Relaxed structures from a DFT study of interstitial H in amorphous Ga-Sn oxide (Ga:Sn = 1:1)

They can include metastable forms and reference structures, such as a clean host or a free molecule. Learned potentials proposed many of the starting structures, and made any amorphous part.

A periodic cell (Ga28HO98Sn28, charge +1), relaxed in r2SCAN:
155
Lattice="12.4724 0 0 0 12.4724 0 0 0 12.4724" pbc="T T T"
O 4.552 3.483 0.17
O 11.513 0.08 0.287
Ga 9.115 7.903 0.266
O 9.193 1.975 0.439
Sn 0.444 1.534 0.474
O 7.931 6.466 0.511
Ga 9.726 0.273 0.686
O 7.754 9.157 0.704
Ga 10.21 3.462 0.96
Ga 12.236 8.155 1.044
O 2.127 2.763 1.124
O 12.359 10.062 1.058
O 2.931 10.925 1.06
Ga 2.449 4.621 1.248
Ga 7.548 4.842 1.183
O 5.914 10.847 1.217
O 4.275 1.235 1.46
O 10.443 7.626 1.534
H 6.898 1.569 1.561
O 2.054 8.038 1.584
O 11.77 2.777 1.669
O 8.813 11.629 1.825
Ga 5.104 3.208 1.923
O 4.72 8.221 1.92
Ga 1.196 11.112 1.935
O 5.946 4.867 2.024
O 0.878 5.129 2.019
O 1.136 0.488 2.089
O 6.824 2.391 2.073
O 8.945 4.109 2.099
Ga 6.437 9.064 2.134
Sn 4.695 11.931 2.348
O 3.354 5.667 2.548
Ga 5.098 6.433 2.654
Ga 3.232 9.098 2.687
Ga 2.508 1.751 2.87
O 6.765 7.379 2.978
O 0.008 7.791 2.97
O 11.045 5.35 3.248
Sn 1.643 6.647 3.252
O 3.992 3.099 3.373
Sn 0.021 3.908 3.433
O 1.707 10.31 3.495
Sn 10.605 7.337 3.563
O 7.117 10.146 3.597
O 4.285 10.389 3.599
O 5.974 0.373 3.703
O 3.35 0.32 3.798
O 8.95 0.934 3.806
Ga 9.49 4.551 3.803
Sn 8.95 11.131 3.795
Sn 7.285 1.9 4.038
O 9.853 9.258 4.036
O 1.308 2.492 4.058
O 8.882 6.307 4.221
O 2.89 7.88 4.225
O 10.878 3.083 4.371
O 5.429 5.656 4.518
O 0.859 5.412 4.646
O 8.108 3.684 4.71
O 10.71 11.859 4.684
Ga 10.514 1.296 4.832
Ga 2.807 11.068 4.801
Sn 7.01 6.948 4.904
Ga 4.645 0.895 5.176
O 5.876 2.386 5.34
Sn 4.469 3.991 5.259
O 5.453 8.384 5.418
Sn 6.422 10.184 5.539
O 10.97 7.461 5.659
O 8.096 11.424 5.679
O 3.455 2.287 5.915
Ga 3.692 8.172 5.864
O 7.844 8.519 5.867
Ga 9.65 8.72 5.881
O 12.171 0.948 5.954
O 3.121 5.336 6.04
O 5.012 11.676 5.954
O 2.5 12.33 6.239
Sn 1.558 1.691 6.322
O 3.084 9.867 6.284
O 9.739 2.098 6.408
O 0.436 3.441 6.395
Ga 8.38 4.247 6.45
Ga 1.298 5.082 6.455
O 7.392 5.825 6.609
Sn 11.491 11.611 6.589
Ga 11.153 3.296 6.742
O 10.141 4.865 6.769
O 10.179 10.071 6.97
O 5.176 4.296 7.248
Ga 10.969 6.532 7.321
O 0.532 10.854 7.446
O 0.323 6.189 7.567
O 3.667 7.424 7.569
O 6.742 10.334 7.569
O 7.796 3.038 7.716
Sn 3.747 11.328 7.663
Sn 8.577 11.118 7.777
O 9.382 7.538 7.88
O 10.177 12.408 7.956
Sn 3.714 5.487 8.111
O 2.185 4.269 8.162
Ga 7.735 6.767 8.158
O 1.416 1.506 8.323
Sn 9.221 1.673 8.383
O 4.779 0.302 8.51
O 10.992 2.85 8.576
O 4.671 9.687 8.736
O 7.755 0.277 8.763
Sn 6.288 3.724 8.829
O 1.162 8.536 9.088
Ga 6.522 9.453 9.223
Ga 0.581 10.329 9.181
O 7.62 5.217 9.332
O 6.532 7.605 9.251
Sn 3.154 8.559 9.293
O 8.503 9.801 9.319
O 2.537 10.847 9.311
O 11.197 6.976 9.369
Sn 1.421 3.011 9.548
O 4.831 4.821 9.684
O 11.223 10.204 9.706
Sn 0.624 6.642 9.753
O 2.705 6.561 9.779
Sn 10.003 8.547 9.755
Sn 6.031 0.193 10.021
O 0.206 4.646 10.023
O 6.292 2.262 10.163
O 9.213 2.385 10.276
Sn 10.968 3.548 10.459
O 2.979 3.109 10.728
O 6.433 10.724 10.66
O 8.732 7.435 10.868
O 0.772 10.817 11.048
O 12.458 2.316 11.085
Sn 7.176 6.201 11.077
O 4.337 0.042 11.276
O 3.17 8.994 11.313
Ga 4.278 4.951 11.448
Ga 7.818 2.314 11.539
Sn 2.734 11.151 11.453
O 5.387 6.36 11.805
O 10.529 8.869 11.797
Sn 11.366 10.695 11.762
O 9.4 11.491 11.771
O 1.93 0.611 11.884
O 7.076 0.559 11.878
O 0.608 7.432 11.864
O 7.373 4.072 11.965
O 10.398 4.552 11.999
Sn 3.561 1.765 12.081
O 2.777 5.679 12.26
Ga 2.439 7.552 12.309
Sn 7.497 11.018 12.417

A periodic cell (Ga28HO98Sn28, charge +1), relaxed in HSE06:
155
Lattice="12.4724 0 0 0 12.4724 0 0 0 12.4724" pbc="T T T"
O 4.56 3.465 0.167
O 11.508 0.083 0.259
Ga 9.104 7.917 0.27
Sn 0.446 1.527 0.473
O 9.178 1.952 0.452
O 7.937 6.462 0.488
Ga 9.729 0.254 0.7
O 7.742 9.17 0.705
Ga 10.201 3.44 0.954
Ga 12.203 8.155 1.028
O 12.367 10.06 1.04
O 2.926 10.935 1.024
O 2.134 2.765 1.124
Ga 2.439 4.627 1.243
Ga 7.546 4.843 1.166
O 5.931 10.875 1.232
O 4.27 1.228 1.464
O 10.421 7.639 1.547
H 6.936 1.613 1.582
O 11.778 2.78 1.639
O 2.075 8.033 1.593
Ga 5.1 3.224 1.926
O 4.734 8.227 1.943
Ga 1.213 11.106 1.918
O 8.844 11.629 1.866
O 5.941 4.883 2
O 0.877 5.13 2.021
O 1.135 0.483 2.076
O 6.816 2.411 2.114
O 8.951 4.126 2.082
Ga 6.443 9.071 2.152
Sn 4.702 11.944 2.357
O 3.348 5.671 2.545
Ga 5.098 6.433 2.662
Ga 3.237 9.088 2.7
Ga 2.502 1.754 2.87
O -0.001 7.775 2.946
O 6.762 7.38 2.993
Sn 1.64 6.65 3.241
O 11.047 5.356 3.269
O 4.002 3.105 3.38
Sn 0.018 3.913 3.425
O 1.719 10.315 3.483
Sn 10.603 7.337 3.565
O 7.118 10.149 3.613
O 4.278 10.403 3.582
O 5.958 0.387 3.712
O 3.345 0.323 3.798
Ga 9.488 4.546 3.79
Sn 8.951 11.134 3.815
O 8.917 0.927 3.867
O 1.298 2.506 4.034
O 9.852 9.263 4.04
Sn 7.268 1.903 4.061
O 8.884 6.304 4.216
O 2.881 7.874 4.232
O 10.87 3.071 4.321
O 5.438 5.64 4.52
O 0.87 5.414 4.632
O 8.118 3.676 4.716
O 10.699 11.875 4.705
Ga 10.51 1.312 4.843
Ga 2.808 11.072 4.797
Sn 7.015 6.937 4.904
Ga 4.631 0.886 5.183
Sn 4.467 3.983 5.262
O 5.861 2.382 5.352
O 5.454 8.383 5.426
Sn 6.427 10.17 5.548
O 10.958 7.467 5.654
O 8.096 11.395 5.69
O 3.438 2.285 5.905
Ga 3.693 8.175 5.868
O 7.844 8.503 5.864
Ga 9.646 8.732 5.876
O 12.185 0.941 5.957
O 3.122 5.309 6.047
O 5.014 11.659 5.951
O 2.516 12.331 6.248
Sn 1.558 1.683 6.345
O 3.082 9.869 6.278
O 9.764 2.12 6.423
O 0.437 3.437 6.383
Ga 8.398 4.249 6.45
Ga 1.295 5.081 6.441
O 7.404 5.824 6.607
Sn 11.477 11.622 6.595
Ga 11.168 3.307 6.784
O 10.153 4.869 6.782
O 10.171 10.082 6.966
O 5.174 4.296 7.252
Ga 10.97 6.544 7.316
O 0.507 10.868 7.456
O 0.318 6.182 7.56
O 3.656 7.41 7.568
O 6.747 10.322 7.57
O 7.809 3.053 7.726
Sn 3.752 11.308 7.659
Sn 8.572 11.116 7.779
O 9.389 7.538 7.892
O 10.157 12.415 7.94
Sn 3.709 5.479 8.106
O 2.177 4.281 8.173
Ga 7.741 6.772 8.15
O 1.409 1.54 8.333
Sn 9.212 1.674 8.384
O 4.788 0.265 8.506
O 10.984 2.845 8.593
O 4.66 9.663 8.726
O 7.754 0.275 8.751
Sn 6.289 3.735 8.823
O 1.165 8.538 9.088
Ga 6.518 9.453 9.22
Ga 0.58 10.328 9.181
O 7.604 5.225 9.331
O 6.553 7.612 9.251
Sn 3.146 8.551 9.296
O 8.509 9.803 9.313
O 2.545 10.844 9.309
O 11.214 7.009 9.358
Sn 1.435 3.03 9.563
O 4.813 4.803 9.674
Sn 0.623 6.64 9.738
O 11.223 10.198 9.722
O 2.687 6.564 9.769
Sn 10.004 8.553 9.762
Sn 6.029 0.199 10.013
O 0.199 4.646 10.015
O 6.31 2.261 10.131
O 9.23 2.357 10.279
Sn 10.984 3.521 10.465
O 6.432 10.731 10.649
O 2.979 3.101 10.744
O 8.737 7.448 10.869
O 0.77 10.836 11.035
O 0.01 2.325 11.089
Sn 7.19 6.209 11.066
O 4.325 0.058 11.26
O 3.151 8.991 11.302
Ga 4.291 4.94 11.449
Sn 2.728 11.16 11.439
Ga 7.827 2.306 11.525
O 7.079 0.55 11.849
O 5.406 6.346 11.772
O 10.536 8.87 11.805
Sn 11.371 10.694 11.761
O 9.391 11.463 11.807
O 1.93 0.615 11.889
O 0.601 7.421 11.873
O 7.38 4.059 11.958
O 10.389 4.514 11.984
Sn 3.554 1.76 12.095
O 2.797 5.683 12.263
Ga 2.425 7.554 12.312
Sn 7.48 11.018 12.404

A periodic cell (Ga28HO98Sn28, charge +1), relaxed in r2SCAN:
155
Lattice="12.4724 0 0 0 12.4724 0 0 0 12.4724" pbc="T T T"
O 4.509 3.497 0.152
O 11.513 0.039 0.296
Ga 9.114 7.821 0.309
Sn 0.43 1.518 0.463
O 9.217 1.906 0.454
O 8.038 6.306 0.619
O 7.715 9.089 0.665
Ga 9.729 0.206 0.758
Ga 10.218 3.41 0.962
O 2.922 10.93 1.031
O 2.082 2.78 1.097
Ga 12.297 8.137 1.108
O 12.344 10.042 1.075
Ga 2.429 4.63 1.243
O 5.917 10.809 1.179
Ga 7.523 4.654 1.315
O 4.162 1.241 1.441
O 10.479 7.631 1.565
O 1.963 8.044 1.558
O 11.772 2.745 1.69
O 4.62 8.195 1.795
Ga 5.112 3.253 1.906
O 5.84 4.995 1.897
Ga 1.168 11.121 1.92
O 8.948 11.495 1.906
O 6.81 2.595 2.009
O 0.85 5.126 2.027
Ga 6.323 9.039 1.992
O 1.141 0.486 2.08
O 9.022 4.049 2.155
Sn 4.596 11.923 2.21
O 3.305 5.688 2.563
Ga 5.039 6.472 2.646
Ga 3.176 9.09 2.656
Ga 2.528 1.766 2.838
O 6.651 7.514 3.032
O 0.008 7.799 3.053
O 3.942 3.138 3.325
O 11.059 5.353 3.339
Sn 1.62 6.626 3.288
Sn 0.026 3.884 3.446
H 6.654 11.234 3.441
O 6.045 0.229 3.531
O 1.702 10.311 3.467
O 4.279 10.376 3.501
Sn 10.592 7.329 3.59
O 7.047 10.306 3.589
O 3.381 0.318 3.777
O 8.957 0.899 3.843
Sn 7.279 1.913 3.78
Ga 9.503 4.543 3.854
Sn 9.088 11.146 3.868
O 1.313 2.454 4.067
O 9.839 9.249 4.086
O 8.831 6.315 4.156
O 2.906 7.876 4.198
O 10.902 3.071 4.415
O 5.446 5.629 4.488
O 8.121 3.646 4.707
O 0.876 5.377 4.668
O 10.791 11.873 4.736
Ga 2.829 11.072 4.754
Ga 10.501 1.305 4.871
Sn 6.994 6.922 4.911
Ga 4.683 0.857 5.125
O 5.885 2.319 5.165
Sn 4.486 3.95 5.228
O 5.445 8.382 5.469
O 10.932 7.425 5.682
Sn 6.445 10.142 5.656
O 8.144 11.351 5.711
O 7.839 8.527 5.827
O 3.495 2.251 5.9
Ga 3.671 8.178 5.857
Ga 9.649 8.704 5.946
O 5.018 11.644 5.913
O 12.159 0.984 6.028
O 3.144 5.296 6.024
O 3.06 9.874 6.238
O 2.48 12.318 6.2
Sn 1.577 1.701 6.286
O 9.73 2.083 6.442
O 0.447 3.439 6.416
Ga 8.363 4.182 6.446
Ga 1.313 5.074 6.479
O 7.417 5.798 6.604
Sn 11.521 11.637 6.657
Ga 11.163 3.27 6.755
O 10.127 4.83 6.781
O 10.208 10.066 7.009
O 5.199 4.254 7.23
Ga 10.947 6.49 7.344
O 3.588 7.399 7.537
O 0.553 10.84 7.484
O 0.31 6.181 7.574
O 6.763 10.367 7.628
Sn 3.684 11.328 7.64
O 7.767 2.993 7.724
O 9.357 7.521 7.89
Sn 8.621 11.092 7.857
O 10.197 12.402 8.022
Sn 3.739 5.467 8.089
O 2.181 4.286 8.161
Ga 7.713 6.712 8.187
O 1.455 1.495 8.293
Sn 9.208 1.665 8.409
O 4.76 0.28 8.472
O 10.988 2.83 8.593
O 4.627 9.672 8.652
O 7.758 0.252 8.779
Sn 6.271 3.681 8.844
O 6.446 7.586 9.111
O 1.154 8.514 9.089
Ga 6.478 9.396 9.205
Ga 0.559 10.291 9.212
Sn 3.148 8.531 9.279
O 2.516 10.855 9.315
O 7.618 5.162 9.357
O 11.177 6.928 9.383
O 8.489 9.761 9.379
Sn 1.398 2.998 9.517
O 4.804 4.773 9.675
O 11.204 10.153 9.729
O 2.713 6.55 9.785
Sn 0.621 6.619 9.755
Sn 9.976 8.486 9.793
Sn 6.003 0.167 9.989
O 0.194 4.623 10.024
O 6.263 2.227 10.185
O 9.185 2.373 10.299
Sn 10.954 3.523 10.471
O 6.356 10.664 10.622
O 2.945 3.1 10.693
O 8.685 7.365 10.896
O 12.436 2.286 11.078
O 0.756 10.778 11.069
Sn 7.293 5.982 11.211
O 4.327 0.044 11.27
O 3.17 9 11.296
Sn 2.718 11.161 11.417
Ga 4.307 4.992 11.453
Ga 7.809 2.211 11.605
O 5.47 6.362 11.734
O 7.084 0.457 11.8
O 0.599 7.419 11.845
O 10.469 8.833 11.807
Sn 11.346 10.646 11.783
O 9.389 11.452 11.811
O 1.913 0.601 11.863
Sn 3.534 1.786 12.046
O 7.398 3.988 12.021
O 10.385 4.522 12.012
O 2.81 5.71 12.278
Ga 2.428 7.564 12.288
Sn 7.478 10.942 12.32

A periodic cell (Ga28HO98Sn28, charge +1), relaxed in HSE06:
155
Lattice="12.4724 0 0 0 12.4724 0 0 0 12.4724" pbc="T T T"
O 4.516 3.483 0.153
O 11.504 0.039 0.264
Ga 9.11 7.834 0.315
Sn 0.43 1.507 0.462
O 9.207 1.878 0.464
O 8.062 6.296 0.609
O 7.705 9.102 0.659
Ga 9.731 0.182 0.78
Ga 10.211 3.383 0.957
O 2.928 10.947 1.003
O 2.088 2.781 1.096
Ga 12.292 8.137 1.111
O 12.358 10.04 1.058
Ga 2.424 4.635 1.235
O 5.936 10.83 1.186
Ga 7.527 4.652 1.313
O 4.158 1.232 1.442
O 10.471 7.652 1.58
O 1.972 8.041 1.559
O 11.782 2.745 1.665
O 4.633 8.201 1.818
Ga 5.113 3.266 1.911
O 5.844 5.005 1.884
Ga 1.188 11.117 1.902
O 6.807 2.614 2.045
O 0.855 5.12 2.034
Ga 6.331 9.047 2.004
O 9.017 11.493 1.97
O 1.138 0.48 2.067
O 9.032 4.058 2.144
Sn 4.597 11.927 2.21
O 3.303 5.694 2.555
Ga 5.044 6.471 2.65
Ga 3.178 9.078 2.669
Ga 2.524 1.77 2.837
O 6.652 7.515 3.043
O 0.009 7.78 3.044
O 3.949 3.142 3.329
Sn 1.622 6.62 3.284
Sn 0.025 3.887 3.444
O 11.065 5.359 3.361
H 6.657 11.228 3.442
O 6.027 0.243 3.533
O 1.713 10.314 3.454
O 4.271 10.386 3.483
Sn 10.594 7.331 3.597
O 7.043 10.31 3.597
O 3.374 0.318 3.773
Sn 7.267 1.915 3.799
Ga 9.507 4.538 3.844
O 8.926 0.898 3.903
Sn 9.102 11.145 3.903
O 1.305 2.461 4.049
O 9.845 9.25 4.103
O 8.836 6.314 4.154
O 2.897 7.869 4.206
O 10.899 3.062 4.377
O 5.454 5.619 4.49
O 8.135 3.643 4.714
O 0.892 5.373 4.658
Ga 2.828 11.077 4.748
O 10.784 11.892 4.769
Ga 10.493 1.322 4.884
Sn 7.001 6.914 4.909
Ga 4.679 0.849 5.117
O 5.874 2.32 5.171
Sn 4.484 3.943 5.231
O 5.444 8.385 5.468
O 10.922 7.428 5.685
Sn 6.442 10.135 5.654
O 8.137 11.328 5.717
O 7.834 8.518 5.819
O 3.482 2.248 5.886
Ga 3.671 8.184 5.861
O 5.016 11.632 5.905
O 12.168 0.985 6.041
O 3.146 5.271 6.031
Ga 9.643 8.709 5.954
O 3.056 9.879 6.23
O 2.483 12.317 6.206
Sn 1.578 1.697 6.301
O 0.449 3.438 6.406
Ga 8.382 4.187 6.447
O 9.748 2.107 6.458
Ga 1.311 5.074 6.472
O 7.43 5.799 6.6
Sn 11.507 11.653 6.672
Ga 11.178 3.278 6.794
O 10.141 4.832 6.8
O 10.193 10.082 7.007
O 5.196 4.256 7.233
Ga 10.949 6.5 7.345
O 3.58 7.387 7.536
O 0.525 10.853 7.498
O 0.308 6.177 7.572
O 6.762 10.361 7.619
Sn 3.679 11.317 7.633
O 7.778 3.012 7.735
O 9.359 7.524 7.899
Sn 8.609 11.092 7.856
O 10.172 12.41 8.012
Sn 3.736 5.463 8.083
O 2.175 4.303 8.172
Ga 7.714 6.72 8.181
O 1.454 1.533 8.297
Sn 9.195 1.668 8.409
O 4.76 0.252 8.463
O 10.979 2.821 8.608
O 4.604 9.659 8.638
O 7.749 0.254 8.763
Sn 6.27 3.696 8.838
O 6.446 7.598 9.082
O 1.152 8.518 9.09
Ga 6.461 9.397 9.186
Ga 0.554 10.292 9.217
Sn 3.134 8.527 9.278
O 2.518 10.862 9.313
O 7.604 5.171 9.358
O 11.19 6.964 9.372
O 8.488 9.765 9.371
Sn 1.415 3.018 9.528
O 4.786 4.762 9.664
Sn 0.617 6.619 9.744
O 11.199 10.152 9.748
O 2.694 6.56 9.777
Sn 9.969 8.494 9.799
Sn 5.993 0.182 9.974
O 0.187 4.623 10.013
O 6.279 2.232 10.155
O 9.201 2.347 10.3
Sn 10.972 3.493 10.476
O 6.342 10.673 10.596
O 2.946 3.09 10.708
O 8.684 7.369 10.895
O 12.463 2.295 11.082
O 0.753 10.791 11.063
Sn 7.326 5.962 11.217
O 4.313 0.063 11.251
O 3.153 9 11.283
Sn 2.712 11.173 11.402
Ga 4.326 4.982 11.456
Ga 7.822 2.199 11.594
O 5.505 6.335 11.71
O 7.08 0.449 11.767
O 0.594 7.406 11.85
O 10.465 8.835 11.807
Sn 11.347 10.641 11.785
O 1.913 0.603 11.868
O 9.368 11.419 11.857
O 7.413 3.974 12.022
O 10.378 4.48 11.998
Sn 3.524 1.783 12.061
O 2.834 5.713 12.279
Ga 2.416 7.563 12.282
Sn 7.447 10.932 12.282

A periodic cell (Ga28HO98Sn28, charge -1), relaxed in r2SCAN:
155
Lattice="12.4724 0 0 0 12.4724 0 0 0 12.4724" pbc="T T T"
O 11.575 0.062 0.282
Ga 9.041 7.822 0.299
Sn 0.579 1.499 0.449
O 9.22 1.96 0.443
O 4.227 3.712 0.432
O 7.945 6.329 0.574
Ga 9.808 0.29 0.712
O 7.727 9.131 0.75
Ga 10.266 3.437 0.949
Ga 12.21 8.115 1.086
O 12.249 10.022 1.078
O 2.721 10.693 1.12
Ga 2.549 4.559 1.24
O 5.891 10.895 1.176
O 1.986 2.748 1.296
Ga 7.53 4.668 1.288
O 4.127 1.186 1.544
O 10.415 7.579 1.538
O 1.973 8.028 1.598
O 11.781 2.716 1.676
O 8.877 11.581 1.792
O 4.683 8.289 1.889
O 6.782 2.565 2.036
Ga 5.113 3.314 2.004
O 5.931 5.002 2.041
O 0.934 5.114 2.019
Ga 1.065 11.073 2.013
O 1.121 0.427 2.111
O 9.042 4.088 2.118
Ga 6.389 9.111 2.156
Sn 4.809 12.025 2.458
O 3.365 5.718 2.558
Ga 3.164 9.202 2.584
Ga 5.069 6.52 2.656
Ga 2.544 1.706 2.844
O 6.724 7.469 3.018
O 12.459 7.784 3.005
Sn 1.656 6.639 3.248
O 11.107 5.343 3.298
O 3.97 3.15 3.43
Sn 0.093 3.853 3.39
Sn 10.591 7.32 3.564
O 7.073 10.222 3.594
O 1.633 10.34 3.588
O 4.26 10.433 3.572
O 6.057 0.372 3.79
O 8.931 0.932 3.771
Sn 7.279 2.005 3.85
Ga 9.558 4.547 3.822
Sn 8.931 11.16 3.796
O 3.397 0.352 3.919
O 9.834 9.271 4.013
O 1.344 2.416 4.12
O 8.871 6.308 4.175
O 2.879 7.931 4.191
O 10.939 3.064 4.392
O 5.431 5.706 4.547
O 0.907 5.371 4.641
O 8.168 3.692 4.691
O 10.715 11.871 4.661
Ga 10.483 1.294 4.801
Ga 2.789 11.122 4.817
Sn 7.013 6.957 4.915
Ga 4.712 0.956 5.246
O 5.93 2.447 5.29
Sn 4.491 4.012 5.261
O 5.451 8.419 5.439
Sn 6.406 10.215 5.565
O 10.944 7.45 5.655
O 8.112 11.405 5.695
Ga 3.676 8.201 5.828
O 7.846 8.536 5.86
Ga 9.648 8.734 5.852
O 12.156 0.972 5.992
O 3.515 2.305 6.014
O 3.139 5.358 6.04
O 5.034 11.745 6.052
Sn 1.581 1.714 6.297
O 3.115 9.904 6.273
O 2.451 12.327 6.303
O 9.719 2.051 6.389
O 0.452 3.444 6.434
Ga 8.39 4.223 6.43
Ga 1.31 5.082 6.459
O 7.437 5.816 6.601
Sn 11.481 11.631 6.576
Ga 11.162 3.231 6.699
O 10.161 4.822 6.718
O 10.187 10.07 6.941
O 5.221 4.346 7.231
Ga 10.937 6.485 7.303
O 0.483 10.773 7.401
O 3.612 7.462 7.544
O 0.295 6.186 7.554
O 6.723 10.347 7.583
O 7.808 3.033 7.701
Sn 3.699 11.33 7.711
Sn 8.588 11.077 7.783
O 9.376 7.47 7.889
O 10.181 12.381 7.983
Sn 3.741 5.521 8.093
O 2.205 4.306 8.151
Ga 7.715 6.725 8.185
O 1.466 1.538 8.322
Sn 9.197 1.649 8.376
O 10.953 2.821 8.543
O 7.737 0.235 8.725
O 4.634 0.282 8.733
Sn 6.291 3.708 8.813
O 4.653 9.708 8.797
O 6.44 7.575 9.132
O 1.107 8.475 9.085
Ga 0.507 10.259 9.137
Ga 6.513 9.402 9.205
O 8.508 9.693 9.243
Sn 3.112 8.566 9.286
O 2.44 10.743 9.282
O 7.609 5.181 9.364
O 11.152 6.876 9.414
Sn 1.482 3.033 9.556
O 4.795 4.745 9.666
Sn 0.6 6.591 9.729
O 11.177 10.094 9.702
O 2.7 6.541 9.754
Sn 9.957 8.442 9.783
O 0.184 4.605 9.983
Sn 6.067 0.142 10.061
O 6.44 2.224 10.091
O 9.241 2.301 10.298
Sn 10.992 3.457 10.447
O 6.632 10.674 10.643
O 2.861 3.322 10.896
O 8.605 7.384 10.887
O 0.654 10.837 11.004
O 0.036 2.258 11.063
Sn 7.155 6.027 11.18
O 3.053 8.93 11.314
Ga 4.092 4.97 11.393
O 4.44 11.617 11.434
Sn 2.549 11.014 11.546
Ga 7.828 2.25 11.577
O 5.326 6.306 11.739
O 10.372 8.86 11.803
Sn 11.299 10.644 11.765
O 9.438 11.541 11.751
O 7.082 0.494 11.857
O 2.123 0.583 11.858
Sn 3.91 1.744 11.888
O 0.492 7.465 11.867
O 7.326 3.996 12.012
O 10.403 4.498 11.961
H 4.923 11.116 12.124
O 2.655 5.742 12.271
Ga 2.32 7.542 12.323
Sn 7.592 10.999 12.451

A periodic cell (Ga28HO98Sn28, charge -1), relaxed in HSE06:
155
Lattice="12.4724 0 0 0 12.4724 0 0 0 12.4724" pbc="T T T"
O 11.575 0.064 0.257
Ga 9.028 7.841 0.3
Sn 0.59 1.487 0.449
O 9.222 1.946 0.447
O 4.228 3.703 0.441
O 7.954 6.333 0.56
Ga 9.813 0.278 0.718
O 7.719 9.152 0.75
Ga 10.271 3.419 0.947
Ga 12.169 8.112 1.071
O 12.231 10.021 1.074
O 2.68 10.658 1.098
Ga 2.549 4.554 1.23
O 5.902 10.924 1.188
O 1.991 2.736 1.289
Ga 7.541 4.678 1.282
O 4.104 1.153 1.56
O 10.386 7.594 1.553
O 2.005 8.011 1.61
O 11.797 2.718 1.658
O 8.88 11.6 1.82
O 4.703 8.302 1.905
Ga 5.115 3.359 2.02
O 5.943 5.03 2.025
O 0.945 5.101 2.025
Ga 1.057 11.06 2.011
O 1.112 0.415 2.104
O 6.769 2.587 2.074
O 9.053 4.096 2.107
Ga 6.398 9.122 2.172
O 3.371 5.717 2.549
Sn 4.83 12.039 2.481
Ga 3.166 9.203 2.573
Ga 5.07 6.531 2.661
Ga 2.542 1.693 2.838
O 6.723 7.478 3.037
O 12.453 7.761 2.976
Sn 1.664 6.64 3.23
O 11.114 5.346 3.315
O 3.987 3.157 3.444
Sn 0.099 3.852 3.387
O 4.247 10.448 3.549
Sn 10.591 7.317 3.564
O 7.069 10.235 3.609
O 1.634 10.347 3.588
O 6.055 0.386 3.808
O 8.902 0.935 3.819
Ga 9.564 4.541 3.814
Sn 8.925 11.175 3.809
O 3.399 0.355 3.936
Sn 7.267 2.015 3.871
O 9.832 9.287 4.005
O 1.346 2.42 4.106
O 8.876 6.306 4.171
O 2.877 7.923 4.193
O 10.938 3.058 4.356
O 0.923 5.374 4.623
O 5.447 5.694 4.55
O 8.182 3.687 4.699
O 10.699 11.889 4.68
Ga 10.475 1.31 4.811
Ga 2.788 11.128 4.814
Sn 7.02 6.951 4.916
Ga 4.703 0.952 5.264
O 5.923 2.446 5.305
Sn 4.496 4.007 5.266
O 5.455 8.425 5.448
O 10.925 7.466 5.648
Sn 6.414 10.206 5.578
O 8.113 11.383 5.704
Ga 3.677 8.21 5.825
Ga 9.645 8.765 5.83
O 7.849 8.527 5.852
O 12.166 0.968 5.995
O 3.506 2.307 6.014
O 3.143 5.331 6.045
O 5.037 11.731 6.054
Sn 1.582 1.709 6.305
O 3.114 9.91 6.268
O 2.464 12.33 6.316
O 9.74 2.072 6.405
O 0.454 3.441 6.415
Ga 8.401 4.229 6.433
Ga 1.311 5.079 6.438
O 7.447 5.82 6.602
Sn 11.465 11.647 6.581
Ga 11.175 3.242 6.734
O 10.169 4.825 6.727
O 10.177 10.085 6.937
O 5.221 4.347 7.235
Ga 10.923 6.5 7.29
O 0.454 10.791 7.409
O 0.282 6.181 7.53
O 3.603 7.451 7.538
O 6.733 10.341 7.587
O 7.818 3.051 7.713
Sn 3.702 11.314 7.711
Sn 8.585 11.077 7.793
O 9.375 7.468 7.907
O 10.161 12.393 7.971
Sn 3.738 5.517 8.084
O 2.188 4.333 8.16
Ga 7.714 6.735 8.184
O 1.463 1.578 8.321
Sn 9.188 1.655 8.378
O 10.944 2.821 8.558
O 4.648 0.249 8.732
O 7.737 0.239 8.721
Sn 6.289 3.721 8.812
O 4.643 9.688 8.783
O 6.452 7.591 9.131
O 1.103 8.47 9.069
Ga 0.503 10.253 9.133
Ga 6.509 9.411 9.208
O 8.515 9.697 9.245
Sn 3.099 8.565 9.28
O 2.439 10.726 9.267
O 7.589 5.19 9.364
O 11.169 6.903 9.399
Sn 1.5 3.051 9.566
O 4.777 4.737 9.651
O 2.678 6.547 9.733
Sn 0.604 6.573 9.659
O 11.176 10.087 9.716
Sn 9.957 8.443 9.789
O 0.18 4.601 9.967
Sn 6.07 0.157 10.06
O 6.456 2.233 10.071
O 9.258 2.282 10.298
Sn 11.014 3.428 10.454
O 6.638 10.695 10.636
O 2.877 3.306 10.897
O 8.608 7.385 10.886
O 0.653 10.831 10.997
O 0.064 2.266 11.068
Sn 7.174 6.022 11.18
O 3.021 8.913 11.297
Ga 4.104 4.952 11.397
O 4.424 11.571 11.424
Sn 2.538 10.997 11.549
Ga 7.844 2.252 11.569
O 5.348 6.279 11.712
O 7.092 0.497 11.838
O 10.373 8.858 11.804
Sn 11.303 10.638 11.763
O 9.434 11.513 11.784
O 2.122 0.565 11.867
Sn 3.915 1.718 11.9
O 10.41 4.46 11.949
O 0.469 7.459 11.899
O 7.349 3.995 12.011
H 4.903 11.1 12.13
O 2.668 5.738 12.262
Ga 2.289 7.531 12.322
Sn 7.577 11.011 12.449
